* Sr4Cu2O7 (P21/c), (100) surface, on: anion: r²SCAN ΔE_ads (CH3, anion site) -0.02 eV
* BaNiTeO6 (P312, trigonal), (0001) face, on: anion: r²SCAN+U ΔE_ads (CH3, anion site) -0.48 eV
* FeAlTiO5 (Cmc21), (110) surface, on: anion: r²SCAN+U ΔE_ads (CH3, anion site) 0.40 eV
* Ca4CoO6 (R-3c), (11-20) surface, on: anion: r²SCAN+U ΔE_ads (CH3, anion site) -0.47 eV
* Bi12SiO20 (I23), (110) surface, on: anion: r²SCAN ΔE_ads (CH3, anion site) 1.02 eV